Calculations on GeSi2C2Sn (space group I-4m2, no. 119) with PET-OMat-S (machine-learned potential) (remark: without LO-TO splitting) yield a highest phonon wavenumber at q = 0 (without LO–TO splitting) of 610 cm^-1.